Simulation summary

Task: estimate the transition-state theory on r2SCAN+rVV10 result for the etch step (*O)3Si(OH) + H3PO4(g) → (*O)2Si(OH)(OPO(OH)2) + *OH (H3PO4 breaking the Si-O back bond) on α-cristobalite SiO2(101) with 4.9 single silanols per nm² (1.63 nm² cell) (remark: this method missed its lab check on barriers).
Answer: base-10 logarithm of the reaction rate in s⁻¹ per unoccupied site, starting from the gaseous reactant at 1 Torr and 250 °C -0.9, base-10 logarithm of the reaction rate in s⁻¹ per unoccupied site, starting from the gaseous reactant at 1 Torr and 600 °C -0.7, log₁₀ of the surface reaction rate constant k (s⁻¹) from the adsorbed state at 25 °C -9.7, log₁₀ of the surface reaction rate constant k (s⁻¹) from the adsorbed state at 250 °C -0.3 and log₁₀ of the surface reaction rate constant k (s⁻¹) from the adsorbed state at 600 °C 4.7

Task: estimate the transition-state theory on r2SCAN+rVV10 result for the reaction SiCl2(g) + H* → SiHCl2* (insertion in a surface bond) at a surface Si atom that is rebonded to a step on H-passivated Si(001)-(2×1) with rebonded SB step edges (4.73 nm² surface cell) (remark: not checked against measurements).
Answer: log₁₀ of the rate of crossing the barrier from the gas, per free site, in s⁻¹, at p = 1 Torr and T = 400 °C 1.6, log₁₀ of the rate of crossing the barrier from the gas, per free site, in s⁻¹, at p = 1 Torr and T = 600 °C 1.6, log₁₀ of the rate of crossing the barrier from the gas, per free site, in s⁻¹, at p = 1 Torr and T = 800 °C 1.6, log₁₀ of the rate of crossing the barrier from the gas, per free site, in s⁻¹, at p = 1 Torr and T = 1000 °C 1.7, log10 k (s⁻¹) for barrier crossing from the adsorbed state, 400 °C 7.6 and log10 k (s⁻¹) for barrier crossing from the adsorbed state, 600 °C 8.6

Q: What does transition-state theory on RPBE//r2SCAN+rVV10 give for the reaction AsH3(g) → AsH2* + H* (dissociative adsorption) at neighbouring atoms of two dimers in one row (bare Ge and bare Ge) on clean (001) surface of silicon with 2×1 periodicity (2.36 nm² surface cell) (remark: r2SCAN+rVV10 missed its lab check on barriers; a state with two lone dangling bonds may have a lower, spin-polarized form)?
A: The log₁₀ of the rate of crossing the barrier from the gas, per free site, in s⁻¹, at p = 1 Torr and T = 400 °C is 0.4, the log₁₀ of the rate of crossing the barrier from the gas, per free site, in s⁻¹, at p = 1 Torr and T = 600 °C is 0.9, the log₁₀ of the rate of crossing the barrier from the gas, per free site, in s⁻¹, at p = 1 Torr and T = 800 °C is 1.2, the log₁₀ of the rate of crossing the barrier from the gas, per free site, in s⁻¹, at p = 1 Torr and T = 1000 °C is 1.5 and the log10 k (s⁻¹) for barrier crossing from the adsorbed state, 400 °C is 9.2.